Calculated properties

rev-vdW-DF2//r2SCAN+rVV10 run on AlMe2(OiPr) adsorbed on bare rutile SnO2(110), coverage 0.78 per nm², reacted: split into AlC4H10O (on O and Sn) and CH3 (on O), 1 Al-C bond opened (remark: not checked against measurements; electrons probably enter the slab's conduction band, so it's sensitive to the cell and method; depends on the slab's thickness; counts from the monomer, though the vapour can be largely dimers; other products may be lower) finished: reactive adsorption energy relative to the gas-phase molecule (negative = exothermic) = -4.47 eV
HSE06 on r2SCAN geometries run on low-density a-InGaZnO4 model with ρ = 4.75 g·cm⁻³, O atom (bonded to 1 In and 1 Ga; to 2 In and 1 Ga without the defect; 1.73 Å from the defect) at interstitial H (charge -1; as a hydroxyl; nearest metals Zn at 2.5 Å, In at 2.7 Å, In at 2.7 Å, Ga at 2.9 Å and Ga at 3.6 Å) (remark: such values missed their lab check; a learned potential made the glass; it may ionize in a larger cell; metals trap two of the electrons, and in HSE06 such forms are almost never as stable as charge +1) finished: ¹⁷O quadrupolar coupling constant C_Q = -6.38 MHz
DFT (r2SCAN) run on P21/c monoclinic phase of Hf0.5Zr0.5O2 with Nd dopants at 18.8% of cation sites and charge-neutralizing O vacancies at 4.69% of sites, stress-free, one quasi-random Hf13Zr13Nd6O61 cell (remark: not checked against measurements; a more distorted form of the stress-free monoclinic phase is lower) finished: short lattice constant of the pseudocubic cell = 5.242 Å, median of the three pseudocubic lattice parameters = 5.250 Å, longest pseudocubic lattice parameter = 5.383 Å
a collision-limit estimate on ωB97M-V//PBE0-D3(BJ) run on the gas-phase reaction V(iBu)Cl3 → VCl3 + iBu (remark: not checked against measurements; unsure, as CCSD(T) disagrees) finished: maximum possible log10 k∞ at 200 °C, k∞ in s⁻¹ = 2.1, maximum possible log10 k∞ at 300 °C, k∞ in s⁻¹ = 5.3, maximum possible log10 k∞ at 400 °C, k∞ in s⁻¹ = 7.5
LAK ΔSCF on r2SCAN geometries run on a-InZnO (In:Zn = 1:1), In atom (with a share of the trapped electrons; neighbours O at 2.15, 2.19 and 2.26 Å; nearest metal In at 2.97 Å; 1.96 Å from the defect) at an O vacancy (charge 0; the missing O was bonded to 3 In and 1 Zn; nearest metals In at 2.0 Å, In at 2.4 Å, Zn at 2.6 Å, In at 2.8 Å and Zn at 3.4 Å) (remark: not checked against measurements; a learned potential made the glass) finished: ΔBE(In 3d) relative to the In mean in the defect-free film = -0.17 eV
DFT-LDA run on monoclinic (P21/c) ZrO2 with Sb on 6.25% of the cation sites and compensating vacancies on 1.56% of the O sites, stress-free, one quasi-random Zr30Sb2O63 cell finished: ε_r^S (static, mean) = 20.7, smallest principal value of ε_r^S (static) = 17.5, middle eigenvalue of the static dielectric tensor at fixed strain = 21.6, largest eigenvalue of the static dielectric tensor at fixed strain = 23.0
DD-r2SCAN run on alpha-Al2O3 in R-3c, P_O center, net spin 1 μB at charge +2 and 0 μB at charge +1, in a metastable form at charge +1 (remark: one charge is never the lowest (negative U)) finished: ΔQ (+2/+1) = 2.29 amu^½ Å, largest shift in atomic position between the relaxed +2 and +1 charge states = 0.24 Å
r2SCAN+rVV10 run on amorphous Si3N4 surface with 4.3 NH2 nm⁻² and 4.3 NH nm⁻², reaction N-H* + Ru(EtCp)2 → N-Ru(EtCp)* + EtCpH (Ru(EtCp)2 = bis(ethylcyclopentadienyl)ruthenium), 1.16 nm² cell (remark: one patch of a glass that a learned potential made; the slab has a lower form) finished: zero-point energy correction to the transition-state energy relative to the separated reactants = -0.12 eV